DFT results

Ca4Sn2N, thin film exposing the (001) face, ≈7-Å-thick layer, indices in the ordered crystal's lattice basis
functional: PBEsol
lattice constant a: 4.831 Å
mean distance to the nearest neighbour: 2.604 Å
height between the outermost atoms: 4.669 Å